ωB97M-V//r2SCAN+rVV10 run on β-PbF2 (111) facet, ligand transfer F* + HCl → Cl* + HF, which hands Cl to a top Pb atom (originally bonded to 7 F), 1.35 nm² cell (remark: r2SCAN+rVV10 missed its lab check on barriers; a higher saddle may lie on the way; no saddle was found; other bonds change too) finished: maximum energy climb along the path through desorption, from any state to a later one = 0.66 eV
PW6B95-D3(BJ)//ωB97X-D3(BJ) run on NbCl5 + SiHCl → Nb(SiHCl2)Cl4 (insertion, gas phase) (remark: the same calculation in ωB97M-V missed its lab check on transition metals' reaction enthalpies; an atom bridges the metal and another atom in the product) finished: H(products) − H(reactants) at 298 K = -198.0 kJ mol⁻¹
DD-r2SCAN run on C (Fd-3m), Si on C's site next to a vacancy of C, net spin 1 μB at charge +1 and 2 μB at charge 0 finished: total mass-weighted distortion ΔQ (+1/0) = 0.32 amu^½ Å, largest single-atom relaxation between charge states +1 and 0 = 0.05 Å
ωB97M-V//r2SCAN+rVV10 run on TaF5 adsorbed on Si(100)-(2×1), with one Cl on each dimer atom, coverage 0.85 per nm², reacted: TaF5Cl (with Cl from the surface, on Si) (remark: not checked against measurements; counts from the monomer, though the vapour can be largely dimers; other products may be lower) finished: adsorption energy with surface reaction, referenced to the gas-phase molecule (exothermic negative) = -0.46 eV
HSE06 on r2SCAN geometries run on amorphous indium-gallium oxide (2:1 In:Ga), O atom (bonded to 2 In and 2 Ga; to 2 In and 1 Ga without the defect; 3.94 Å from the defect) at an O vacancy holding one H (charge -1; as H on metal; the missing O was bonded to 2 In and 1 Ga; nearest metals Ga at 1.8 Å, In at 2.0 Å, In at 2.4 Å, In at 3.4 Å and In at 3.5 Å) (remark: such values missed their lab check; a learned potential made the glass; it may ionize in a larger cell; metals trap two of the electrons, and in HSE06 such forms are almost never as stable as charge +1; includes a lasting rearrangement of the glass) finished: ¹⁷O quadrupole coupling C_Q (eQV_zz/h) = -1.88 MHz
r2SCAN on HSE06 geometries run on alpha-quartz SiO2 (P3221), interstitial Ir, charge 0, spin 1/2, about C1 symmetry, nucleus: O with 2 Si at 1.61 Å, 3.35 Å from the atom with the most spin finished: CQ(¹⁷O) = -4.98 MHz, net spin within the atom's Voronoi cell = 0.002 electrons
RPBE//rev-vdW-DF2 run on ALD surface step CH3OH* + F* → CH3O* + HF* on Ru(0001) with 11.8 nm⁻² of preadsorbed F, 1.02 nm² cell (remark: not checked against measurements; an adsorbed state may be short-lived) finished: reaction energy with each species adsorbed separately = 0.07 eV
optB86b-vdW on r2SCAN geometries run on TaN (P-6m2), interstitial Ir (remark: not checked against measurements; it pushes an atom of N off its site) finished: solution energy of Ir relative to bulk Ir = 12.18 eV